DFT results

Within DFT-r2SCAN, a nearest-neighbor S<sub>Ge</sub>–S<sub>Ge</sub> pair in Ge-I (ground-state structure at each charge state q) is found to have a minimum principal component of the elastic dipole tensor, charge state +2, Fermi level at the valence band maximum (positive for expansion) of -3.1 eV, a middle eigenvalue of the elastic dipole tensor, charge state +2, E<sub>F</sub> at the valence band maximum (positive for lattice expansion) of -3.1 eV and a maximum principal elastic dipole, charge +2, E<sub>F</sub> − E<sub>VBM</sub> = 0 (positive for expansion) of 14.3 eV.

A nearest-neighbor Mg<sub>Ga</sub>–Ga<sub>i</sub> pair in beta-Ga<sub>2</sub>O<sub>3</sub> (ground-state structure at each charge state q) was studied in DFT-HSE06 (remark: not checked against measurements), where its lowest eigenvalue of the elastic dipole tensor in charge state 0 (positive for lattice expansion) equals 13.3 eV, its middle principal value of the elastic dipole tensor P<sub>ij</sub> at q = 0 (positive = expands the crystal) equals 24.6 eV and its elastic dipole tensor, max. principal value (q = 0, > 0 for expansion) equals 43.4 eV.